## HfNb7N8 [P2/m]
PBEsol results
mean distance from the Hf site to its 6 nearest neighbours: 2.189 Å

## Hf2GeSiO8 [C2/m, no. 12]
r²SCAN results
mean distance from the Hf site to its 6 nearest neighbours: 2.054 Å

## PtHfP2Cl2 [P2/m, no. 10]
r²SCAN results
mean distance from the Hf site to its 6 nearest neighbours: 2.615 Å

## HfMg4SiO8 [C2/m, no. 12]
PBE results
remark: doubtful
mean distance from the Hf site to its 6 nearest neighbours: 2.077 Å

## Hf3TeSSe4 [Cm, no. 8]
PBEsol results
mean distance from the Hf site to its 6 nearest neighbours: 2.673 Å

## hafnium(IV) silicate [Cmmm, no. 65]
LDA results
remark: doubtful
mean distance from the Hf site to its 6 nearest neighbours: 2.037 Å